Calculated properties

Mo (space group Im-3m), freestanding nanowire (growth direction [100], diameter 0.44 nm), 3 atoms per unit cell / r²SCAN (remark: partly reconstructed from the ideal cut; magnetic here, unlike the bulk, perhaps spuriously) / largest atomic magnetic moment: 0.12 μB / lowest atomic magnetic moment (negative if opposed to the largest): -0.10 μB / net sum of the atomic magnetic moments (per 3-atom cell): 0.12 μB
amorphous In-Ga-Zn oxide (In:Ga:Zn = 3:1:1), H atom (neighbours In at 1.81 Å (which has 4 O), Ga at 1.85 Å (4 O); nearest O at 2.28 and 2.51 Å) at interstitial H (charge -1; as H on metal; nearest metals In at 1.8 Å, Ga at 1.9 Å, In at 2.8 Å, In at 3.0 Å and In at 3.2 Å) / r²SCAN (remark: such values missed their lab check, which had only other elements; a learned potential made the glass; usually not the lowest form at this charge) / quadrupole coupling C_Q of ²H: 0.060 MHz / field-gradient asymmetry η: 0.22
amorphous InGaZnO4 cooled from the melt at 270 K/ps, Zn atom (bonded to 4 O; 2.63 Å from the defect) at an O vacancy holding one H (charge -1; as H on metal; the missing O was bonded to 2 In and 1 Ga; nearest metals Zn at 1.5 Å, In at 1.9 Å, Zn at 2.1 Å, Zn at 2.6 Å and Ga at 3.0 Å) / HSE06 on r²SCAN geometries (remark: such values missed their lab check; a learned potential made the glass; metals trap two of the electrons, and in HSE06 such forms are almost never as stable as charge +1; includes a lasting rearrangement of the glass) / quadrupole coupling C_Q of ⁶⁷Zn: 36.1 MHz
bare (100) face of TiN, tetrakis(dimethylamido)zirconium adsorbed, supercell area of 1.16 nm² / r²SCAN+rVV10 / change in the cell's dipole moment on adsorption (positive if its positive end points outward): 0.20 e Å / change in work function on adsorption: -0.35 eV / zero-point correction to the adsorption energy: 0.13 eV / harmonic entropy of adsorption (250 °C, 1 bar): -305 J/(mol K)
charge-compensated Mg-doped tetragonal Hf0.5Zr0.5O2 (P42/nmc) with Mg on 3.12% of cation sites and vacancies on 1.56% of O sites, in-plane lattice fixed to the polar phase's (111) plane at -1% biaxial strain, most stable orientation of this phase, one Zr16Hf15MgO63 special quasirandom structure / r²SCAN+rVV10 (remark: not checked against measurements; the tetragonal cell is distorted, and is tetragonal only on average) / mean optical permittivity: 4.85
VN (space group P-6m2), Co on N's site / RPBE on r²SCAN geometries (remark: not checked against measurements) / solution energy (against bulk Co and N2): 6.66 eV
Si dangling bond back-bonded to two Si and one O near the HfO2/Si(001) interface, 0.6 Å into the Si from interface 2, the lower (001) face of Si against HfO2, total charge 0, reaction: Si• + NH3 → Si-NH2 + H / HISS + transition-state theory with a kT/h prefactor (remark: one path at one site in one model; the bonds that change differ from those named; the released atom ends up bonded, not free; not checked against measurements) / log10 of the zero-point-corrected reverse rate per second (at 125 °C): 5.1 / log10 of the zero-point-corrected reverse rate per second (at 400 °C): 8.5
the gas-phase dissociative ionization e⁻ + As(NMe2)3 → As(NMe2)2⁺ + NMe2 + 2 e⁻ / PBE0-D3(BJ)//ωB97X-D3(BJ) (remark: not checked against measurements) / thermochemical threshold energy at 0 K: 8.16 eV
amorphous SiO2 with 4.1 OH per nm², reaction [C2H3O2]* + MoO2Br2 → Br* + [C2H3O2]MoO2Br at a full inhibitor layer of acetic acid (bound by AcOH + OH* → C2H3O2* + H2O; 3.4 per nm²), 1.45 nm² cell / optB88-vdW//r²SCAN+rVV10 (remark: not checked against measurements; one patch of a glass that a learned potential made; the by-product is still bonded; the slab has a lower form) / reaction energy (from the separated reactants to an intermediate that still holds the by-product): 0.50 eV
Ti(OEt)4 adsorbed on bare C54-TiSi2(001), molecular adsorbate, areal density 0.64 nm⁻² / optB88-vdW (remark: the thin slab distorts; the surface is metastable, as it has a lower form) / shortest bond from adsorbate O to surface Ti: 1.95 Å
polar Pca2₁ phase of HfO2 with 3.12 cat.% Sr and compensating vacancies on 1.56% of O sites, in-plane lattice fixed to the polar phase's (001) plane at 0% biaxial strain, most stable orientation of this phase, one Hf31SrO63 special quasirandom structure / r²SCAN (remark: not checked against measurements) / shortest edge of the pseudocubic cell: 5.035 Å / middle edge of the pseudocubic cell: 5.083 Å / longest edge of the pseudocubic cell: 5.259 Å
wurtzite AlN with 16.7% Y on the cation sublattice, (0001) film, -3% epitaxial strain, one Al40Y8N48 SQS supercell / LDA (remark: not checked against measurements) / lattice constant a: 3.109 Å / lattice constant c: 5.160 Å